DFT results

Q: What does r2SCAN with HSE06 band edges give for a substitutional C impurity at the Sb site in tetragonal Nb₂Ir₂GaSb (space group I4̄2d, no. 122) (in the growth that favours it most)?
A: The formation energy (charge +1, Fermi level at VBM) is 5.83 eV, the formation energy (charge 0, Fermi level at VBM) is 5.75 eV and the formation energy (charge -1, Fermi level at VBM) is 5.76 eV.

Task: estimate the r²SCAN result for the (103) surface of tetragonal Fe₃AlSi₂ (space group P4/mmm, no. 123) (Fe₃AlSi₂ termination above Fe₃AlSi₂).
Answer: Δz of surface Fe (positive away from the slab center) -0.01 Å, Δz of surface Si (positive away from the slab center) -0.03 Å and Δz of surface Al (positive away from the slab center) 0.12 Å

Q: What does r2SCAN on a learned potential's paths give for La vacancy (Vac_{La}) diffusion in monoclinic lanthanum(III) tungstate (space group C2/c, no. 15) (ion charge: 3, path: the easiest that leads in all three directions)?
A: The 3D migration barrier is 3.03 eV.

Task: estimate the r2SCAN with HSE06 band edges result for Se vacancy in Cu2Al2SeS3 (space group C2).
Answer: transition level ε(0/2+) measured from the VBM 0.70 eV, transition level ε(0/2+) measured down from the CBM 2.15 eV, transition level ε(-/0) measured from the VBM 1.99 eV, transition level ε(-/0) measured down from the CBM 0.86 eV, transition level ε(2-/-) measured from the VBM 2.66 eV and transition level ε(2-/-) measured down from the CBM 0.19 eV

Task: estimate the r²SCAN result for the (0001) surface of rhombohedral Hf₅Al₂C₃ (space group R3̄m, no. 166) (Hf termination above C).
Answer: WF 4.77 eV

Q: What does r²SCAN give for the (101̄1) surface of rhombohedral K₃Mn₂O₈ (space group R3̄m, no. 166) (half a plane of K termination above K and O)?
A: The WF is 3.90 eV.

Task: estimate the r²SCAN result for the (001) surface of AgPtGaO4 (space group Imma) (ending in half a plane of Ga over 2 O, from the bulk band edges).
Answer: E_vac − E_VBM 4.78 eV

Task: estimate the HSE06 result for Mg on Sc's site in Y3ScO6 (space group R-3) (site 3a at 0 0 0).
Answer: transition level ε(+/2+) measured from the VBM 0.04 eV, transition level ε(+/2+) measured down from the CBM 6.15 eV, transition level ε(-/+) measured from the VBM 0.87 eV and transition level ε(-/+) measured down from the CBM 5.31 eV

Task: estimate the r²SCAN result for the (101̄) surface of monoclinic Ta₅NbC₆ (space group C2/m, no. 12) (Ta₅NbC₆ termination above Ta₅NbC₆).
Answer: Δz of surface C (positive away from the slab center) 0.06 Å, Δz of surface Ta (positive away from the slab center) -0.13 Å and Δz of surface Nb (positive away from the slab center) -0.13 Å

Q: What does r2SCAN with HSE06 band edges give for a native Zn interstitial in wurtzite zinc selenide (remark: further charges may be stable)?
A: The zero-phonon line (ZPL) for hole capture at q = +1 is 1.39 eV, the reorganisation energy λ for hole capture by a centre of charge +1 is 0.46 eV, the average vibrational quantum for hole capture by a center of charge +1 is 21 meV, the lower limit of the Huang-Rhys parameter for hole capture at q = +1 is 21.9, the classical barrier height E_b for nonradiative h⁺ capture at q = +1 is 0.47 eV and the free-to-bound emission peak (radiative hole capture, initial q = +1) is 0.93 eV.

Q: What does r2SCAN with HSE06 band edges give for a substitutional Al impurity at the Zr site in tetragonal barium zirconate (space group I4/mcm, no. 140) (remark: further charges may be stable)?
A: The number of unpaired electrons (q = +2) is 1, the number of unpaired electrons (q = 0) is 1 and the number of unpaired electrons (q = -1) is 0.00.

Task: estimate the r²SCAN result for tetragonal AgZn₂GaSe₄ (space group I4̄2m, no. 121).
Answer: shortest Ga–Se bond length 2.42 Å, shortest Zn–Se bond length 2.47 Å and shortest Ag–Se bond length 2.62 Å